DFT results

Within r2SCAN+rVV10, tetragonal Ba<sub>2</sub>ZnN<sub>2</sub>(110) covered by tetragonal MgF<sub>2</sub>(110) is found to have a work of separation (WoS) of 0.431 J/m², a shortest film–substrate distance of 2.93 Å and an interface dipole potential step ΔV of 0.128 eV. cubic spinel ZnAl<sub>2</sub>S<sub>4</sub>(100) covered by NaCl-type KI(100) was studied in r2SCAN+rVV10, where its work of separation (WoS) equals 0.241 J/m², its shortest film–substrate distance equals 3.15 Å and its interface dipole potential step ΔV equals -0.691 eV.